Calculated properties

| formula | system | functional | remark | bond dissociation energy at 0 K [eV] |
|---|---|---|---|---|
| gas-phase dissociation AlMe(iPr) → Al(iPr) + CH3 | - | r²SCAN-D4//ωB97X-D3(BJ) | not checked against measurements | 2.03 |
| gas-phase dissociation AlMe(NMe3) → Al(NMe3) + CH3 | - | r²SCAN-D4//ωB97X-D3(BJ) | not checked against measurements | 2.71 |
| the gas-phase dissociation Si(nBu)F2 → Si(nBu)F + F | - | CCSD(T)//ωB97X-D3(BJ) | not checked against measurements | 5.18 |
| the gas-phase dissociation GeH2Ph → GeHPh + H | - | ωB97M-V//ωB97X-D3(BJ) | not checked against measurements | 2.23 |
| gas-phase dissociation CH2C≡CH → C2H + CH2 | parent molecule: propargyl radical | B2GP-PLYP-D3(BJ)//ωB97X-D3(BJ) | not checked against measurements | 6.33 |
| gas-phase dissociation GaMe(NH2)2 → GaMe(NH2) + NH2 | - | B2GP-PLYP-D3(BJ)//ωB97X-D3(BJ) | not checked against measurements | 3.87 |
| gas-phase dissociation MoCl3(PMe3)2 → MoCl2(PMe3)2 + Cl | - | ωB97M-V//ωB97X-D3(BJ) | not checked against measurements; a ground state's spin is unsure | 3.60 |
| CH<sub>2</sub>I → CH<sub>2</sub> + I (gas phase) | - | CCSD(T)//ωB97X-D3(BJ) | not checked against measurements | 2.74 |
| gas-phase dissociation GaH2(SiMe3) → GaH2 + SiMe3 | - | PBE0-D3(BJ)//ωB97X-D3(BJ) | not checked against measurements | 2.86 |
| gas-phase dissociation triaz → CH3CHNNNCH(CH3)2 + CH3 | parent molecule: the neutral radical of the 1,3-diisopropyltriazenido ligand | B2GP-PLYP-D3(BJ)//ωB97X-D3(BJ) | not checked against measurements | 0.98 |
| gas-phase dissociation Nb(NMe2) → Nb + NMe2 | - | r²SCAN-D4//ωB97X-D3(BJ) | not checked against measurements | 3.34 |
| IrF<sub>2</sub>Cl → IrF<sub>2</sub> + Cl (gas phase) | - | B2GP-PLYP-D3(BJ)//ωB97X-D3(BJ) | not checked against measurements | 2.51 |
| the gas-phase dissociation Rh(C2H4)(CO) → Rh(CO) + C2H4 | - | CCSD(T)//ωB97X-D3(BJ) | not checked against measurements | 1.35 |
| the gas-phase dissociation InO2 → InO + O | - | PBE0-D3(BJ)//ωB97X-D3(BJ) | not checked against measurements | 2.32 |
| gas-phase dissociation B(OEt)3 → B(OEt)2 + OEt | - | r²SCAN-D4//ωB97X-D3(BJ) | not checked against measurements; a structure keeps a stray imaginary mode | 5.39 |
| MgCl + OH dissociation channel of the isolated MgCl(OH) molecule | - | PBE0-D3(BJ)//ωB97X-D3(BJ) | not checked against measurements | 4.37 |
| the gas-phase dissociation GaF2(NH2) → GaF(NH2) + F | - | r²SCAN-D4//ωB97X-D3(BJ) | not checked against measurements | 5.31 |
| gas-phase dissociation W(NtBu)2(NMe2)2 → W(NtBu)(NMe2)2 + NtBu | - | PBE0-D3(BJ)//ωB97X-D3(BJ) | not checked against measurements | 5.41 |
| SiF(OH) + OH dissociation channel of the isolated SiF(OH)<sub>2</sub> molecule | - | CCSD(T)//ωB97X-D3(BJ) | not checked against measurements | 3.38 |
| loss of NH2 from IrCl2(NH2) to give IrCl2 in the gas phase | - | ωB97M-V//ωB97X-D3(BJ) | not checked against measurements | 2.53 |
| SiF<sub>3</sub>(NH<sub>3</sub>) → SiF<sub>2</sub>(NH<sub>3</sub>) + F (gas phase) | - | ωB97M-V//ωB97X-D3(BJ) | not checked against measurements | 4.11 |
| gas-phase dissociation Si(OtBu)3 → Si(OtBu)2 + OtBu | - | B2GP-PLYP-D3(BJ)//ωB97X-D3(BJ) | not checked against measurements | 3.05 |
| the gas-phase dissociation TaCl4(OMe) → TaCl3(OMe) + Cl | - | r²SCAN-D4//ωB97X-D3(BJ) | not checked against measurements | 4.03 |
| the gas-phase dissociation Pd(CO)4 → Pd(CO)3 + CO | - | PBE0-D3(BJ)//ωB97X-D3(BJ) | not checked against measurements | 0.48 |